When TiTaCoAl$_3$ [Amm2, #38] is calculated with DFT (PBEsol), the lattice constant a is 3.959 Å, the lattice parameter b is 3.763 Å, the unit cell dimension c is 11.78 Å, the density ρ is 6.980 g/cc and the average nearest-neighbor distance is 2.666 Å. When ZrW2N3 [Immm] is calculated with PET-OMat-S (machine-learned potential), the volume per atom is 11 Å³/atom. When ordered Sn$_{0.5}$Si$_{0.5}$O$_2$ [P2$_1$, #4] (under 3 GPa pressure) is calculated with HSE06@PBE, the calculated electronic band gap is 4.1 eV. We ran PET-MAD-S 1.6 (machine-learned potential) on a 2D form of SnBi$_2$Te$_4$ and found that its ΔE$_f$ is -0.3 eV atom⁻¹. We ran SevenNet-0+D3(BJ) (machine-learned potential) on ordered In$_{0.5}$Ga$_{0.5}$Se$_{0.75}$Te$_{0.25}$ [P3m1, #156] and found that its elastic tensor component C$_{44}$ is 5.82 GPa. When KLaNBr [R3m, #160] is calculated with AM05, the bulk modulus B$_0$ is 43 GPa. We ran DFT (r2SCAN) on ordered CuIn$_{0.5}$Ga$_{0.5}$O$_2$ [P$\bar{3}$m1, #164] and found that its lowest optical-branch frequency at the BZ center (negative for an imaginary mode) is 44.33 cm⁻¹. We ran DFT (r2SCAN) on AlSb [R-3m] (at 8 GPa) and found that its lowest optical-branch frequency at the BZ center (negative for an imaginary mode) is 80.88 cm⁻¹.